Calculated properties

Within r²SCAN, In4Si3GeO14 in R-3m is found to have a hole mass (harmonic mean over directions) of 3.076 m_e, a highest zone-centre vibration of the computed cell of 861.1 cm⁻¹ and an energy of mixing from In2Si2O7 and In2Ge2O7 in the Fd-3m structure of -2.037 meV/atom.

orthorhombic AuF$_2$ in Cmce, #64 (-1% [001] uniaxial strain) was studied in vdW-DF2 (remark: doubtful: the differences between the cells may be largely numerical noise or rounding; without LO-TO splitting), where its top optical phonon equals 427 cm-1.